First-principles data

Ta2Nb3Mo [P-3m1]
functional: LDA
remark: doubtful: it includes the strain energy of another functional's geometry
enthalpy of mixing ΔH_mix from the Pm-3m end members TaNb and NbMo: 4.457 meV per atom